{"formula": "Ta5NbV2C8", "sg": "P2/m, no. 10", "xc": "DFT (PBEsol)", "DOS within ~0.4 eV of EF [states/eV per atom]": 0.387}
{"formula": "Fe9PtSn2", "sg": "Cmmm", "xc": "DFT (PBE)", "DOS within ~0.4 eV of EF [states/eV per atom]": 0.880, "spin polarization near the Fermi level [%]": -35.85, "maximum local spin moment [μ_B]": 2.342}
{"formula": "PtNi3Ge4", "sg": "Pmc2_1, no. 26", "case": "uniaxial strain ∥ [100]: +4.5%, transverse dimensions constant", "xc": "WC", "DOS within ~0.4 eV of EF [states/eV per atom]": 0.340, "σ_uniaxial (tensile > 0) [GPa]": 7.853}
{"formula": "NbZrGe2O8", "sg": "P-4m2, no. 115", "xc": "DFT (PBEsol)", "remark": "doubtful", "DOS within ~0.4 eV of EF [states/eV per atom]": 0.173}